DFT results

Compound	Space group	Theory	Remark	Elastic constant C44 [GPa]	Voigt-Reuss-Hill Poisson ratio ν_VRH	Polycrystalline longitudinal elastic wave velocity v_l [km/s]	S-wave velocity of the polycrystalline material [km/s]	Θ_D (elastic) [K]
ScPdGa	P-6m2	MACE-MPA-0 (machine-learned potential)	-	29.61	0.350	4.394	2.110	271.2
Au4Ag3Al	P4/mmm	EAM (force field)	doubtful: it relaxed to a cell whose proportions differ from the given one's by over 8%	44.84	0.386	3.509	1.512	198.7
Cs₂NiCl₅	#107	PET-OMat-S (machine-learned potential)	-	5.86	0.288	2.301	1.256	127.8
Hf₂MoSi₂	#127	MACE-MPA-0 (machine-learned potential)	-	143.0	0.270	5.465	3.069	399.0